Within r2SCAN molecular dynamics, the recoil ejection of TiO from the surface of clean TiN(100) surface after addition of 1.4 O/nm² (recoil: 7.891 eV to whole TiO, direction: outward normal, Ti-N bonds to surface: 5, depth of group's Ti below highest atom: 1.66 Å, cell: 0.71 nm², temperature: 0 K, one trajectory) is found to have a magnetic moment enclosed by the atom-centred spheres of the TiO at a simulation time of 167.54 fs of 1.13 μB.